DFT results

r²SCAN+rVV10 predicts that antiperovskite La₃SnC has a shear modulus of 45 GPa and a Young's modulus of 110 GPa.

DFT (r2SCAN) gives tungsten(V) oxide (P1̄) a shear modulus of 96 GPa and a Young's modulus of 237 GPa.

DFT (r2SCAN) gives Nb₄AlC₂ (Cmcm) a shear modulus of 114 GPa and a Young's modulus of 291 GPa.

r²SCAN+rVV10 gives NaAlTe₂ (R3) a shear modulus of 6 GPa and a Young's modulus of 17 GPa.

DFT (r2SCAN) predicts that Be₂GaPN₄ (Pmn2₁) has a shear modulus of 169 GPa and a Young's modulus of 406 GPa.

DFT-PBEsol gives Pt₆SnBi (Cmcm) a shear modulus of 38 GPa and a Young's modulus of 107 GPa.

r²SCAN+rVV10 gives Ga₄GeSb₂Se (I4̄2m) a shear modulus of 35 GPa and a Young's modulus of 87 GPa.

DFT (r2SCAN) gives LaNb₇Cr₁₆ (P4̄3m) a shear modulus of 51 GPa and a Young's modulus of 119 GPa.

r²SCAN+rVV10 gives Be2GaAlSbAsTe2 (P21) a shear modulus of 40 GPa and a Young's modulus of 99 GPa.

r²SCAN+rVV10 predicts that Cs₃SeS₄ (P1̄) has a shear modulus of 5 GPa and a Young's modulus of 13 GPa.

DFT (r2SCAN) gives Li₄Sr₂CaSi₂N₆ (C2/m) a shear modulus of 69 GPa and a Young's modulus of 164 GPa.

DFT (r2SCAN) predicts that Zr₂Ge₂PS (P4/nmm) has a shear modulus of 78 GPa and a Young's modulus of 195 GPa.

DFT (r2SCAN) predicts that PdHfO₄ (P2/c) has a shear modulus of 81 GPa and a Young's modulus of 215 GPa.

DFT (r2SCAN) predicts that Fe₄Sb₅Te₃ (P1) has a shear modulus of 53 GPa and a Young's modulus of 122 GPa.

DFT (r2SCAN) gives Ca3Si2O7 (Ima2) a shear modulus of 49 GPa and a Young's modulus of 124 GPa.

DFT (r2SCAN) predicts that Rh₁₅Pt₈Sn₅ (R3̄m) has a shear modulus of 95 GPa and a Young's modulus of 252 GPa.

DFT (r2SCAN) gives Fe₇Ga₃ (C2/m) a shear modulus of 50 GPa and a Young's modulus of 135 GPa.

DFT (r2SCAN) predicts that ZrMnP (Pnma) has a shear modulus of 111 GPa and a Young's modulus of 271 GPa.

r²SCAN+rVV10 gives Zn5SeS4 (I-4) a shear modulus of 34 GPa and a Young's modulus of 89 GPa.

DFT (r2SCAN) gives Sr₂Ru₃O₁₂ (I4₁/a) a shear modulus of 16 GPa and a Young's modulus of 42 GPa.

DFT (r2SCAN) gives InCr6Te8 (P-3m1) a shear modulus of 24 GPa and a Young's modulus of 63 GPa.

r²SCAN+rVV10 gives ordered Ta₀.₅Nb₀.₅Si₂ (Amm2) a shear modulus of 87 GPa and a Young's modulus of 223 GPa.

DFT (r2SCAN) gives NdMg₅Ni (Cmcm) a shear modulus of 24 GPa and a Young's modulus of 62 GPa.

DFT (r2SCAN) gives CrVO4-type aluminum orthophosphate a shear modulus of 103 GPa and a Young's modulus of 247 GPa. When AlPO4 (α-quartz type, P3121) is measured, the shear modulus is 33.02 GPa (298 K, Hill average from single-crystal constants, ultrasonic pulse).